DFT results

When the recoil ejection of HfCl2 from the surface of monoclinic HfO2(-111), initially bare, with O replaced by 2 Cl at 5.3 per nm² (Hf at z_top − 5.73 Å (z_top = highest atom), HfCl2 kicked as one unit along the outward normal with its shared ligands, bonded to the surface via 4 Hf-O and 2 Cl-Hf, A = 1.31 nm², T = 0 K, 19.99 eV recoil, single trajectory) is calculated with r²SCAN molecular dynamics (remark: may be off, as the trajectory didn't conserve energy well), the potential energy change ΔV at 14.58 fs along the trajectory is 2.44 eV, the potential energy change ΔV at 29.61 fs along the trajectory is 5.03 eV, the potential energy change ΔV at 45.84 fs along the trajectory is 6.49 eV, the potential energy change ΔV at 63.32 fs along the trajectory is 8.44 eV, the potential energy change ΔV at 81.05 fs along the trajectory is 9.32 eV and the potential energy change ΔV at 105.89 fs along the trajectory is 10.31 eV. When the recoil ejection of SiI from the surface of Si(100)-(2×1), with one H on each dimer atom, then modified (H replaced by I: 3.4 per nm²) (kick along the outward normal to the group SiI as a whole, which has 3 Si-Si bonds to the surface and whose Si lies 2.27 Å below the highest atom, 1.18 nm² cell at 0 K, one trajectory after a recoil of 31.27 eV) is calculated with r²SCAN molecular dynamics, the potential energy change ΔV at 8.52 fs along the trajectory is 0.93 eV, the potential energy change ΔV at 17.23 fs along the trajectory is 2.69 eV, the potential energy change ΔV at 26.04 fs along the trajectory is 4.38 eV, the potential energy change ΔV at 34.98 fs along the trajectory is 5.48 eV, the potential energy change ΔV at 44.04 fs along the trajectory is 6.36 eV and the potential energy change ΔV at 53.25 fs along the trajectory is 7.08 eV. When one impact of a neutral 50 eV Ar atom on clean W(110) surface (incidence: normal, impact parameters: 1.57 Å and 1.69 Å (two first-layer W atoms), slab temperature: 0 K, depth origin: topmost host atom, positive downward) is calculated with r²SCAN molecular dynamics (remark: one trajectory, not a mean), the potential energy change ΔV at 28.2 fs along the trajectory is 25.73 eV, the potential energy change ΔV at 34.9 fs along the trajectory is 24.41 eV, the potential energy change ΔV at 39.4 fs along the trajectory is 33.40 eV, the potential energy change ΔV at 49.1 fs along the trajectory is 13.92 eV, the potential energy change ΔV at 67.7 fs along the trajectory is 19.17 eV and the potential energy change ΔV at 92.3 fs along the trajectory is 20.55 eV. When the recoil ejection of ZrF from the surface of monoclinic ZrO2(-111) after fluorination to a coverage of 18.0 F/nm² (Zr at z_top − 2.30 Å (z_top = highest atom), ZrF kicked as one unit along the outward normal with its shared ligands, bonded to the surface via 3 Zr-O, 3 Zr-F and 1 F-Zr, A = 1.33 nm², T = 0 K, 17.5 eV recoil, single trajectory) is calculated with r²SCAN molecular dynamics (remark: may be off, as the trajectory didn't conserve energy well), the potential energy change ΔV at 365.72 fs along the trajectory is 10.48 eV. When one impact of a neutral 5 eV H atom on isolated h-BN monolayer (0° incidence (along the normal), aimed 0.1 Å from the top B atom, passing a top B at 0.10 Å and a top N at 1.38 Å, slab temperature 0 K, depths from the uppermost host atom, positive into the slab) is calculated with r²SCAN molecular dynamics (remark: one trajectory, not a mean), the potential energy change ΔV at 12.7 fs along the trajectory is 0.24 eV, the potential energy change ΔV at 14.9 fs along the trajectory is 0.27 eV and the potential energy change ΔV at 55.1 fs along the trajectory is 0.31 eV. We ran r²SCAN molecular dynamics on the recoil ejection of Au from the surface of clean Au(100) surface (primary knock-on atom: outermost Au with 8 Au–Au bonds to the surface, 4.465 eV along the outward normal, 1.35 nm² simulation cell, 0 K, one trajectory) and found that its potential energy change ΔV at 262.35 fs along the trajectory is 3.88 eV and its potential energy change ΔV at 346.35 fs along the trajectory is 4.00 eV. When one impact of a neutral 25 eV Ar atom on initially bare TiN(100), after 11.2 exchanges per nm² of N for 2 O (normal incidence, trajectory passing 1.72 Å from an O atom 0.4 Å above the top and 1.61 Å from an O atom 0.2 Å above the top, slab at 0 K, depth measured down from the host's highest atom, negative above it) is calculated with r²SCAN molecular dynamics (remark: one trajectory, not a mean), the potential energy change ΔV at 40 fs along the trajectory is 7.77 eV, the potential energy change ΔV at 53.8 fs along the trajectory is 11.03 eV, the potential energy change ΔV at 72.6 fs along the trajectory is 15.27 eV, the potential energy change ΔV at 97.9 fs along the trajectory is 14.29 eV, the potential energy change ΔV at 134.8 fs along the trajectory is 10.75 eV and the potential energy change ΔV at 151.6 fs along the trajectory is 8.56 eV. When one impact of a neutral 50 eV Ar atom on bare α-quartz SiO2(0001) with a siloxane-bridged termination (incident along the normal, aimed at a point 0.1 Å from the highest Si atom, on a line that passes 1.57 Å from O at the top and 1.51 Å from O 0.1 Å below the top, slab at 0 K, depths below the host's highest atom, negative above it) is calculated with r²SCAN molecular dynamics (remark: one trajectory, not a mean), the potential energy change ΔV at 0.8 fs along the trajectory is -0.03 eV, the potential energy change ΔV at 5 fs along the trajectory is 0.12 eV, the potential energy change ΔV at 9.2 fs along the trajectory is 1.56 eV, the potential energy change ΔV at 13.6 fs along the trajectory is 8.71 eV, the potential energy change ΔV at 18.9 fs along the trajectory is 29.92 eV and the potential energy change ΔV at 20.1 fs along the trajectory is 28.94 eV. We ran r²SCAN molecular dynamics on one impact of a neutral 25 eV Ar atom on α-phase Al2O3(0001), bare (incident along the normal, aimed at a point 0.1 Å from the highest Al atom, on a line that passes 0.10 Å from Al at the top and 1.61 Å from O 0.1 Å below the top, slab at 0 K, depths below the host's highest atom, negative above it) (remark: one trajectory, not a mean) and found that its potential energy change ΔV at 87.6 fs along the trajectory is 9.46 eV, its potential energy change ΔV at 108.6 fs along the trajectory is 9.66 eV, its potential energy change ΔV at 129.6 fs along the trajectory is 8.41 eV, its potential energy change ΔV at 150.6 fs along the trajectory is 6.33 eV, its potential energy change ΔV at 171.6 fs along the trajectory is 7.34 eV and its potential energy change ΔV at 213.6 fs along the trajectory is 6.24 eV. We ran r²SCAN molecular dynamics on one impact of a neutral 25 eV Kr atom on clean Cu(111) surface (incidence: normal, impact parameters: 0.71 Å and 1.90 Å (two first-layer Cu atoms), slab temperature: 0 K, depth origin: topmost host atom, positive downward) (remark: one trajectory, not a mean) and found that its potential energy change ΔV at 397.5 fs along the trajectory is 7.81 eV. We ran r²SCAN molecular dynamics on the recoil ejection of MoS from the surface of clean Mo(110) surface after addition of 7.2 S/nm² (collective kick of the MoS unit (shared ligands in) along the surface normal, outward, 10 Mo–Mo, 1 Mo–S and 3 S–Mo bonds to the surface, Mo at −1.72 Å relative to the highest atom, 0.84 nm² cell, 0 K, one 11.58 eV trajectory) and found that its potential energy change ΔV at 13.98 fs along the trajectory is 1.90 eV, its potential energy change ΔV at 27.99 fs along the trajectory is 3.75 eV, its potential energy change ΔV at 43.03 fs along the trajectory is 5.00 eV, its potential energy change ΔV at 60.42 fs along the trajectory is 6.27 eV, its potential energy change ΔV at 84.27 fs along the trajectory is 7.82 eV and its potential energy change ΔV at 108.74 fs along the trajectory is 8.71 eV. When one impact of a neutral 80 eV Ar atom on (0001) plane of graphite (0° off normal, aimed 0.1 Å from the center of the most open top-layer hollow, initial line of flight 1.32 and 1.36 Å from two top C atoms, T_sub = 0 K, depth w.r.t. the uppermost host atom (+ below, − above)) is calculated with r²SCAN molecular dynamics (remark: one trajectory, not a mean), the potential energy change ΔV at 20.2 fs along the trajectory is 39.15 eV, the potential energy change ΔV at 26.8 fs along the trajectory is 39.35 eV, the potential energy change ΔV at 149 fs along the trajectory is 44.99 eV, the potential energy change ΔV at 324 fs along the trajectory is 35.11 eV, the potential energy change ΔV at 506.3 fs along the trajectory is 26.26 eV and the potential energy change ΔV at 699.1 fs along the trajectory is 28.36 eV. When the recoil ejection of MoF from the surface of monolayer MoS2 containing F_S substitutional defects at 1.4 nm⁻² (Mo at z_top − 1.58 Å (z_top = highest atom), MoF kicked as one unit along the outward normal with its shared ligands, bonded to the surface via 5 Mo-S and 2 F-Mo, A = 1.40 nm², T = 0 K, 15.72 eV recoil, single trajectory) is calculated with r²SCAN molecular dynamics, the potential energy change ΔV at 10.24 fs along the trajectory is 2.87 eV, the potential energy change ΔV at 22.61 fs along the trajectory is 5.65 eV, the potential energy change ΔV at 40.31 fs along the trajectory is 7.03 eV, the potential energy change ΔV at 54.83 fs along the trajectory is 8.55 eV, the potential energy change ΔV at 73.6 fs along the trajectory is 8.65 eV and the potential energy change ΔV at 91.1 fs along the trajectory is 8.24 eV. When the recoil ejection of AlF from the surface of initially bare Al(110), then modified (added F: 2.2 per nm²) (kick along the outward normal to the group AlF as a whole, which has 7 Al-Al bonds to the surface and whose Al lies 1.67 Å below the highest atom, 0.90 nm² cell at 0 K, one trajectory after a recoil of 2.483 eV) is calculated with r²SCAN molecular dynamics, the potential energy change ΔV at 16.58 fs along the trajectory is 0.36 eV, the potential energy change ΔV at 35.56 fs along the trajectory is 0.98 eV, the potential energy change ΔV at 58.45 fs along the trajectory is 1.50 eV, the potential energy change ΔV at 84.6 fs along the trajectory is 1.83 eV, the potential energy change ΔV at 120.56 fs along the trajectory is 2.11 eV and the potential energy change ΔV at 166.33 fs along the trajectory is 2.19 eV. When one impact of a neutral 25 eV Ar atom on bare anatase TiO2(101) (θ_i = 0°, aimed at a spot 0.1 Å from the highest-lying Ti atom, trajectory line 1.58 Å from O lying at the top and 0.10 Å from Ti lying 0.9 Å below the top, T = 0 K, depth counted down from the host's highest atom, negative above it) is calculated with r²SCAN molecular dynamics (remark: one trajectory, not a mean), the potential energy change ΔV at 1.2 fs along the trajectory is -0.02 eV, the potential energy change ΔV at 7.1 fs along the trajectory is -0.02 eV, the potential energy change ΔV at 13 fs along the trajectory is 0.17 eV, the potential energy change ΔV at 18.9 fs along the trajectory is 1.65 eV, the potential energy change ΔV at 26.3 fs along the trajectory is 11.47 eV and the potential energy change ΔV at 29 fs along the trajectory is 15.55 eV. When the recoil ejection of O from the surface of surface formed when 3.1 O atoms per nm² are added to clean Ge(100) with p(2×2) dimer buckling (O sitting 0.13 Å below the top atom, 2-fold coordinated to substrate Ge, one run after a 7.963 eV kick straight out along the normal, lateral cell area 1.28 nm², 0 K) is calculated with r²SCAN molecular dynamics, the potential energy change ΔV at 5.55 fs along the trajectory is 0.52 eV, the potential energy change ΔV at 11.51 fs along the trajectory is 2.22 eV, the potential energy change ΔV at 17.35 fs along the trajectory is 4.08 eV, the potential energy change ΔV at 26.32 fs along the trajectory is 5.50 eV, the potential energy change ΔV at 37.54 fs along the trajectory is 6.09 eV and the potential energy change ΔV at 50.85 fs along the trajectory is 6.51 eV.